N_O in low-density a-InGaZnO4 (4.75 g/cm³), on a threefold-coordinated O site with Ga (1.86, 1.89 Å) and In (2.23 Å) neighbors in the pristine host; DFT-HSE06 (remark: a learned potential made the glass; not checked against measurements, and a related check on crystals missed; one site in one model); energy change on filling the oxygen vacancy from ½N2 (charge 0 before and -1 after, Fermi level at the conduction band edge, negative if favourable): -0.39 eV; energy change on filling the oxygen vacancy from ½N2 (charge +2 before and -1 after, Fermi level at the conduction band edge, negative if favourable): -0.88 eV